Computed values

formula & symmetry & theory & result & experiment \\
\hline
Mg$_{4}$N$_{2}$Se & R$\bar{3}$m & r2SCANh & mean atomic volume 13.7 Å³ per atom & - \\
Li$_{2}$PdIn & F$\bar{4}$3m & DFT-r2SCAN & G 22 GPa; Young's modulus (Y) 59 GPa & - \\
NiFe2O4 & P-1 & r2SCAN+U & ΔE$_{f}$ -1.56 eV atom⁻¹ & NiFe2O4 (trevorite, Fd-3m): formation enthalpy -1070.5 kJ/mol (298 K) \\
Ca8NiP & R3m & DFT-r2SCAN & mass per unit volume 1.89 g/cm3; atomisation energy per atom 2.73 eV atom⁻¹ & - \\
La$_{2}$ScAlO$_{6}$ & R$\bar{3}$ & DFT-r2SCAN & mass per unit volume 6.14 g/cm3; energy relative to competing phases 19 meV atom⁻¹; atomisation energy per atom 6.96 eV atom⁻¹ & - \\
CsAgCoF5 & C2/c & DFT-r2SCAN & net magnetization 0.00 μ_B/atom & - \\
NaLi$_{2}$BN$_{2}$ & I4/mmm & r2SCAN+rVV10 & net magnetization 0.00 μ_B/atom & - \\
LaMnCoSi$_{2}$ & I$\bar{4}$m2 & DFT-r2SCAN & mean atomic volume 17.2 Å³ per atom & - \\